According to PBEsol on HSE06+D3(BJ) geometries, the mean line of the regular B atoms inside the h-BN in a stack of h-BN on monolayer MoS2 (remark: one small model of the interface) has a standard deviation of the site-resolved initial-state B 1s XPS shifts of 0.00 eV.